Computed values

As measured, PdTe2 (P-3m1) has a formation enthalpy of -75.75 kJ/mol (298.15 K, solution calorimetry). At the PBE+D3(BJ) level, 1T-palladium ditelluride shows an enthalpy of formation of -0.35 eV atom⁻¹.
At the DFT (PBE) level, MoRu2Co (P-6m2) (remark: doubtful: it includes the strain energy of another functional's geometry) shows an enthalpy of formation of 0.15 eV atom⁻¹.
According to DFT (PBEsol), Al5P2As3 (R3m) has an enthalpy of formation of -0.48 eV atom⁻¹.
According to r2SCAN meta-GGA, La2BiAlO6 (Fm-3m) has an enthalpy of formation of -2.67 eV atom⁻¹.
At the DFT (PBEsol) level, IrNiCu2Al4 (Pmmm) (remark: doubtful: it includes the strain energy of another functional's geometry) shows an enthalpy of formation of -0.51 eV atom⁻¹.
At the PBE+U level, Cs2Ni3TiF12 (R-3m) shows an enthalpy of formation of -2.93 eV atom⁻¹.
At the vdW-DF-C09 level, CaHfPt2 (Amm2) shows an enthalpy of formation of -0.91 eV atom⁻¹.
At the PET-OMat-S (machine-learned potential) level, Cr2AgTe4 (Fd-3m) shows an enthalpy of formation of -0.21 eV atom⁻¹.